Q: What does DFT (r2SCAN) give for LiAlGe<sub>2</sub>Si<sub>5</sub>As<sub>2</sub> (C2/m)?
A: The rigidity modulus is 36 GPa and the Young's modulus (Y) is 92 GPa.

Task: estimate the DFT (r2SCAN) result for Ta2WCN2 (P3m1, No. 156).
Answer: rigidity modulus 259 GPa and Young's modulus (Y) 629 GPa